Calculated properties

monoclinic Ca2Pt2Sn3 (space group C2/m) by r²SCAN => nearest-neighbour bond length d(Pt–Sn) 2.70 Å, nearest-neighbour bond length d(Ca–Pt) 3.12 Å